* Ni11Ge2Te4 (P4mm, No. 99), +2% biaxial strain in (001), no Poisson relaxation: rVV10 avg. NN distance rNN 2.532 Å, min. Te–1NN distance 2.539 Å, d_max from Te to its first coordination shell 2.712 Å